Computed values

| Formula | Space group | Case | Theory | d(Ta–As) for the 4 closest As atoms [Å] |
|---|---|---|---|---|
| zinc-blende GaAs | F-43m | Ta on Ga's site, charge +1, 1 unpaired electron | DFT-r2SCAN | 2.50 |